Q: What does PBEsol ΔSCF on r2SCAN+rVV10 geometries give for a C atom (bonded to H and 2 C, and to W of the surface; C-C 1.44 to 1.45 Å, C-surface W 2.52 Å; one of 2 alike) of intact adsorbed benzaldehyde on pristine tungsten (110) substrate (coverage = 0.88/nm2) (remark: its lab check passed, but had no case like this)?
A: The C 1s binding energy (referenced to the Fermi level, calibrated to one measured line) is 284.80 eV.

Q: What does PBEsol ΔSCF on r2SCAN+rVV10 geometries give for a C atom (in C2H5Zn; bonded to 2 H, C and Zn) of reacted ZnEt2 (split into C2H5Zn (on Ge) and C2H5 (on Si)) on bare Si0.5Ge0.5(100) slab with surface dimers buckled in a p(2 × 2) pattern (coverage = 0.82/nm2) (remark: its lab check passed, but had no case like this; one random arrangement of the alloy; other products may be lower)?
A: The C 1s BE (vs. E_vac of the adsorbate-free surface, one-point calibration to experiment) is 288.87 eV.

Q: What does PBEsol ΔSCF on r2SCAN+rVV10 geometries give for a C atom (in a molecule with no bond to the surface; bonded to 2 C; one of 2 alike) of intact adsorbed 3-hexyne on TMS-functionalized α-cristobalite SiO2(101) with 2.4 O-TMS and 2.4 OH per nm² (coverage = 0.61/nm2) (remark: its lab check passed, but had no case like this; one of several forms of this termination; at best metastable, as a reacted form is lower)?
A: The C 1s BE (vs. E_vac of the adsorbate-free surface, one-point calibration to experiment) is 289.53 eV.

Task: estimate the r2SCAN ΔSCF on r2SCAN+rVV10 geometries result for a C atom (bonded to H, C and 2 Co) of intact adsorbed dicobalt hexacarbonyl tert-butylacetylene on fluorinated m-HfO2(-111) at a coverage of 18.3 F atoms nm⁻² (coverage = 0.76/nm2) (remark: its lab check passed, but had no case like this; the surface is metastable, as it has a lower form; a bond of the surface opens; less sure, as electrons probably drifted into a level that the hole pulls down).
Answer: C 1s BE (vs. E_vac of the adsorbate-free surface, one-point calibration to experiment) 290.30 eV

Q: What does r2SCAN ΔSCF on r2SCAN+rVV10 geometries give for a C atom (in C8H19N2Si; bonded to N and 3 C; one of 2 alike) of reacted SiH2(NHtBu)2 (split into C8H19N2Si (on N and Si), H (on Si) and 2 × H (on N)) on bare β-Si3N4 (0001) surface (coverage = 0.67/nm2) (remark: its lab check passed, but had no case like this; the surface is metastable, as it has a lower form; other products may be lower)?
A: The C 1s BE (vs. E_vac of the adsorbate-free surface, one-point calibration to experiment) is 291.50 eV.

Q: What does HSE06 ΔSCF on r2SCAN+rVV10 geometries give for a C atom (in C6H18N3Ta; bonded to 3 H and N; one of 6 alike) of the adsorbed product of the step O-H* + O-Ta(NMe2)4* → (O)2Ta(NMe2)3* + HNMe2 (earlier: Ta(NMe2)5 binds at O-H and loses NMe2 as HNMe2) on amorphous InGaZnO4 with 6.9 OH per nm² (coverage 0.86 per nm²) (remark: its lab check passed, but had no case like this; one small patch, and a learned potential made the glass; the surface is metastable, as it has a lower form; the product may have lower forms)?
A: The C 1s BE (vs. E_vac of the adsorbate-free surface, one-point calibration to experiment) is 291.12 eV.

Task: estimate the r2SCAN ΔSCF on r2SCAN+rVV10 geometries result for a C atom (bonded to H, N and C; one of 2 alike) of intact adsorbed pyridine on fluorine-passivated Si(111) surface with one F per outermost Si atom (coverage = 0.87/nm2) (remark: an idealized termination; less sure, as electrons probably drifted into a level that the hole pulls down).
Answer: C 1s BE (vs. E_vac of the adsorbate-free surface, one-point calibration to experiment) 292.45 eV

Task: estimate the r2SCAN ΔSCF on r2SCAN+rVV10 geometries result for a C atom (bonded to H, 2 C and Ru, and to Mo of the surface; C-C 1.44 to 1.49 Å, C-Ru 2.18 Å, C-surface Mo 2.46 Å) of intact adsorbed (benzene)(1,3-cyclohexadiene)ruthenium on pristine molybdenum (110) substrate (coverage = 0.89/nm2) (remark: its lab check passed, but had no case like this; partly dissociated, with a bond stretched by over 18%).
Answer: C 1s binding energy (referenced to the Fermi level, calibrated to one measured line) 284.63 eV

Task: estimate the r2SCAN ΔSCF on r2SCAN+rVV10 geometries result for a C atom (bonded to H and 2 C; one of 2 alike) of intact adsorbed CoCp(CO)2 on pristine aluminum (111) substrate (coverage = 0.91/nm2) (remark: its lab check passed, but had no case like this; partly dissociated, with a bond stretched by over 18%).
Answer: C 1s binding energy (referenced to the Fermi level, calibrated to one measured line) 283.82 eV

Q: What does PBEsol ΔSCF on r2SCAN+rVV10 geometries give for a C atom (bonded to 3 H and C; one of 2 alike) of intact adsorbed acetone on clean m-ZrO2(-111) (coverage = 0.75/nm2) (remark: its lab check passed, but had no case like this; a bond of the surface opens)?
A: The C 1s BE (vs. E_vac of the adsorbate-free surface, one-point calibration to experiment) is 289.48 eV.

Q: What does PBEsol ΔSCF on r2SCAN+rVV10 geometries give for a C atom (in C8H13Pt; bonded to 3 H and C) of reacted Pt(MeCp)Me3 (split into C8H13Pt (on Ge) and CH3 (on Ge)) on pristine p(2×2)-reconstructed Ge(100) with buckled dimers (coverage = 0.78/nm2) (remark: its lab check passed, but had no case like this; other products may be lower)?
A: The C 1s BE (vs. E_vac of the adsorbate-free surface, one-point calibration to experiment) is 290.28 eV.

Task: estimate the r2SCAN ΔSCF on r2SCAN+rVV10 geometries result for a C atom (in C8H21HfO4; bonded to 2 H, O and C; C-O 1.41 Å, C-C 1.52 Å; one of 3 alike) of reacted Hf(OEt)4 (turned into C8H21HfO4 (with H from the slab, on Ru)) on Ru(0001), with a full layer of H in fcc hollows (coverage 0.63 per nm²) (remark: its lab check passed, but had no case like this; other products may be lower).
Answer: C 1s binding energy (referenced to the Fermi level, calibrated to one measured line) 286.00 eV

Q: What does HSE06 ΔSCF on r2SCAN+rVV10 geometries give for a C atom (bonded to 3 H and N; one of 6 alike) of intact adsorbed In(NMe2)3 on surface-hydroxylated (0001) α-Al2O3 (areal density of bridging OH = 15.3 nm⁻²) (coverage = 0.73/nm2) (remark: its lab check passed, but had no case like this)?
A: The C 1s BE (vs. E_vac of the adsorbate-free surface, one-point calibration to experiment) is 289.98 eV.

Task: estimate the HSE06 ΔSCF on r2SCAN+rVV10 geometries result for a C atom (bonded to O and 2 C, and to O of the surface) of intact adsorbed hexafluoroacetylacetone (enol) on bare β-Ga2O3(010) (coverage 0.73 per nm²) (remark: its lab check passed, but had no case like this; the surface is metastable, as it has a lower form; at best metastable, as a reacted form is lower; a bond of the surface opens).
Answer: C 1s BE (vs. E_vac of the adsorbate-free surface, one-point calibration to experiment) 294.72 eV

Q: What does RPBE ΔSCF on r2SCAN+rVV10 geometries give for a C atom (in C9H9O3Ru; bonded to 2 H, C and Ru; C-C 1.44 Å, C-Ru 2.21 Å) of the adsorbed product of the step Ru(dmbd)(CO)3 → C9H9O3Ru* + H* (Ru(dmbd)(CO)3 dissociates at a C-H bond of one of the diene's methyls; dmbd = 2,3-dimethylbutadiene) on Pt(111), with a quarter layer of O in fcc hollows (2×2) (coverage 0.94 per nm²) (remark: its lab check passed, but had no case like this; the program warned about the relaxation's electronic state; the product may have lower forms)?
A: The C 1s binding energy (referenced to the Fermi level, calibrated to one measured line) is 283.25 eV.

Task: estimate the PBEsol ΔSCF on r2SCAN+rVV10 geometries result for a C atom (in C5MoO5; bonded to O and Mo) of reacted Mo(CO)6 (split into C5MoO5 (on Cu) and CO (on Cu)) on pristine copper (100) substrate (coverage = 0.99/nm2) (remark: its lab check passed, but had no case like this; other products may be lower; a charge-transfer final state, so the main line may lie higher).
Answer: C 1s binding energy (referenced to the Fermi level, calibrated to one measured line) 286.18 eV

Task: estimate the r2SCAN ΔSCF on r2SCAN+rVV10 geometries result for a C atom (in C2H5Al; bonded to 3 H and C) of reacted AlEt3 (split into C2H5Al (on Ga and N) and 2 × C2H5 (on Ga)) on clean GaN(10-10) slab (coverage = 1.01/nm2) (remark: its lab check passed, but had no case like this; other products may be lower).
Answer: C 1s BE (vs. E_vac of the adsorbate-free surface, one-point calibration to experiment) 290.14 eV

Q: What does RPBE ΔSCF on r2SCAN+rVV10 geometries give for a C atom (bonded to 3 H and Si; one of 3 alike) of intact adsorbed SiMe3(NMe2) on pristine tantalum (110) substrate (coverage = 0.81/nm2) (remark: its lab check passed, but had no case like this; the hole is probably overscreened in this small cell; a charge-transfer final state, so the main line may lie higher)?
A: The C 1s binding energy (referenced to the Fermi level, calibrated to one measured line) is 285.23 eV.

Q: What does r2SCAN ΔSCF on r2SCAN+rVV10 geometries give for a C atom (bonded to 3 H and C; one of 4 alike) of intact adsorbed SiH3(NiPr2) on bare, distorted (100) surface of cubic TaN (coverage = 0.65/nm2) (remark: its lab check passed, but had no case like this; the thin slab distorts; the surface is metastable, as it has a lower form; the slab is probably too thin, so it may be 0.4 eV off; at best metastable, as a reacted form is lower; the hole is probably overscreened in this small cell)?
A: The C 1s binding energy (referenced to the Fermi level, calibrated to one measured line) is 285.67 eV.

Q: What does PBEsol ΔSCF on r2SCAN+rVV10 geometries give for a C atom (bonded to 2 H, O and C) of intact adsorbed EtOH on chlorinated rutile TiO2(110), with 2.6 terminal Cl and 2.6 bridging Cl per nm² (coverage 0.87 per nm²) (remark: its lab check passed, but had no case like this)?
A: The C 1s BE (vs. E_vac of the adsorbate-free surface, one-point calibration to experiment) is 292.41 eV.